First-principles data

1. C8H9N3O2 (P-1): r²SCAN+rVV10 C44 11.9 GPa, C55 4.4 GPa, C66 7.6 GPa, C14 -1.5 GPa, C15 0.2 GPa, C16 -1.3 GPa
2. rhombohedral PdV2N (R3m, #160): DFT (r2SCAN) unscreened Drude plasma energy 3.81 eV, lowest bare plasma energy over all polarisations 3.01 eV, lowest plasmon frequency 11.93 eV, plasmonic FOM (−Re ε/Im ε) at 633 nm 0.18, solar absorptance αs (opaque) 35 %, visible light transmittance of a 10 nm film 15 %